Simulation summary

transition-state theory on HSE06-D3(BJ)//r2SCAN+rVV10 predicts that tetrakis(dimethylamido)hafnium adsorbed on a full inhibitor layer of benzotriazole (bound by benzotriazole + OH* → C6H4N3* + H2O; 4.2 per nm²), less one molecule per cell, on amorphous HfO2 with 6.7 OH per nm² (1.19 nm² cell) (remark: not checked against measurements; one patch of a glass that a learned potential made; with estimated vibrations) has an Arrhenius activation energy E_a,des for desorption of the intact molecule, T = 250 °C of 0.74 eV, a base-10 logarithm of the rate constant for desorption of the intact molecule in s⁻¹ at 150 °C of 10.2, a base-10 logarithm of the rate constant for desorption of the intact molecule in s⁻¹ at 250 °C of 11.9 and a base-10 logarithm of the rate constant for desorption of the intact molecule in s⁻¹ at 350 °C of 13.1.